Crystal & Symmetry & System & Functional & Remark & ⁶⁹Ga nuclear quadrupole coupling eQV_zz/h [MHz] \\
\hline
wurtzite GaN & P63mc & Al on Ga's site next to Mn on Ga's site, charge 0, spin 2, about Cs symmetry, nucleus: Ga with 4 N at 1.94 to 1.95 Å, 3.2 Å from the atom with the most spin, mean of 2 alike & DD-PBE0 on HSE06 geometries & the sign means little, as η is near 1 & -3.18 \\